First-principles data

sapphire (alumina), Ga-Si pair (Ga_Al–Si_Al), charge state +1, C1 symmetry by PBEsol at r²SCAN's lattice -> average distance between the defect Si atom and 3 neighboring O atoms 1.767 Å
HfO2 (hafnium oxide) [Pca21, no. 29], Sc-Si pair (Sc_Hf–Si_Hf), charge state -1, C1 symmetry by HSE06 at r²SCAN's lattice (remark: the structure may be metastable in r2SCAN) -> average distance between the defect Si atom and 3 neighboring O atoms 1.678 Å